Calculated properties

| crystal | symmetry | case | method | remark | result |
|---|---|---|---|---|---|
| CHCHCHCHC adsorbed on Si-terminated ZrSi2(021) (axes c < a < b) | - | - | RPBE//rev-vdW-DF2 | the same calculation in rev-vdW-DF2 missed its lab check | reaction energy of formation from gaseous CH₄ and gaseous H₂ 6.86 eV |
| cubic platinum | No. 225 | silver replacing platinum at the 60-degree (1/2)⟨110⟩ dislocation, dislocation with b = 1/2⟨110⟩ lying along ⟨110⟩ in the (111) slip plane, defect–image distance 8.3 Å along the line | DFT (PBEsol) | - | distance between Ag and its closest neighboring atom at the core 2.72 Å; net charge of Ag at the dislocation core from Löwdin population analysis 0.43 e; distance r from the core center, most stable site 2.5 Å; Voronoi excess volume of its most favourable core site before segregation 7.4 % |
| hexagonal gallium(III) nitride | - | Mg_Ga-Vac_Ga, charge -1, spin 3/2, about C1 symmetry, nucleus: Ga with 4 N at 1.93 to 1.95 Å, 5.15 Å from the atom with the most spin | r2SCAN on HSE06 geometries | - | Voronoi spin population of the atom -0.004 electrons |
| amorphous InGaZnO₄ cooled from the melt at 270 K/ps | - | O atom (neighbours Ga at 1.83 Å (which has 4 O), In at 2.15 Å (6 O), In at 2.16 Å (5 O); 2.68 Å from the defect) at interstitial H (charge -1; as H on metal; nearest metals Zn at 1.7 Å, In at 1.9 Å, Zn at 2.6 Å, Ga at 2.8 Å and Ga at 3.0 Å) | LAK ΔSCF on r2SCAN geometries | not checked against measurements; a learned potential made the glass; usually not the lowest form at this charge; without the cell's charged background, about 0.2 eV higher per unit of positive charge | O 1s chemical shift in binding energy, referenced to the average of all O sites in the defect-free film -0.47 eV |
| gaseous SiF2(OH)2⁺ | - | doublet, cation of: difluorodihydroxysilane | ωB97X-D3(BJ) | - | distance from central Si to ligand F 1.541 Å; distance from central Si to ligand O 1.665 Å; θ_F-Si-F 116 deg; θ_min(F–Si–O) 111 deg; maximum F–Si–O valence angle 115 deg; θ_O-Si-O 85 deg |
| overlayer of CH₃O on Si-terminated Mo₅Si₃(110) | - | slab area 1.01 × 10⁻¹⁴ cm² per cell | optB88-vdW//rev-vdW-DF2 | not checked against measurements; the surface itself rearranges; may be far too high, as forms that rebuild the surface were set aside | average formation energy per adsorbate at a coverage of 12.9 nm⁻², relative to gas-phase CH₄, H₂O and H₂ 0.81 eV |
| one added water molecule (whole or as two hydroxyls) in amorphous Ga-Zn oxide (Ga:Zn = 1:5) | - | charge 0, as two hydroxyls, with O bonded to Zn at 1.94 Å, Zn at 2.01 Å, Zn at 2.36 Å, and O bonded to Zn at 2.12 Å, Zn at 2.13 Å, Zn at 2.14 Å | DFT (r2SCAN) | a learned potential made the glass | highest local vibrational mode frequency of the defect (harmonic, frozen host) 3339 cm-1; average Bader charge of those O atoms -1.28 e |
| 2,2,6,6-tetramethyl-3,5-heptanedione (enol) adsorbed on Si(100)-(2×1), with one OH and one H on each dimer, and every OH on the same side of the row | - | coverage 0.42 per nm², intact | HSE06-D3//r2SCAN+rVV10 | not checked against measurements | adsorbate binding energy Eb (more negative = stronger binding) -0.88 eV |
| β-Si₃N₄(0001) with 6.0 NH₂/nm² and 6.0 NH/nm² | - | band of the antisymmetric N-C stretch of CH3 bonded to N (mixed with the skeletal bend at Si bonded to two C and two N; rock of CH3 bonded to N; one mode per cell) at the reacting site after the step N-H* + SiMe3(NMe2) → N-SiMe2(NMe2)* + CH4, computational cell 1.5 nm² in area | rev-vdW-DF2 | not checked against measurements; the product may have lower forms | out-of-plane IR intensity per cell 3.7 km/mol |
| gas-phase dissociative electron attachment e⁻ + Ga(iPr)2 → Ga(iPr) + iPr⁻ | - | - | B2GP-PLYP-D3(BJ)//ωB97X-D3(BJ) | not checked against measurements | thermochemical threshold at 0 K 1.43 eV |
| Pca2₁ ZrO₂ with 3.12% Ba on cation sites, compensated by vacancies on 1.56% of O sites | - | uniform cation-plane-crossing switching path through Pbcm (oxygen crosses), (001) film, ε_biax = +1%, one quasirandom Zr₃₁BaO₆₃ cell | r2SCAN+rVV10 | - | volume per cation at the transition state 33.80 Å3; calculated Eg (at the transition state) 3.65 eV |
| reaction Mo(acac)* → Mo* + acac* on Mo(321) | - | acac: acetylacetonate | harmonic transition-state theory on RPBE//rev-vdW-DF2 | - | log10 kf(200 °C) in s⁻¹ 12.5; log10 kf(300 °C) in s⁻¹ 12.7; log10 kf(400 °C) in s⁻¹ 12.8; log10 of the site-normalized backward rate constant in s⁻¹ at unit coverages, 300 °C 10.8 |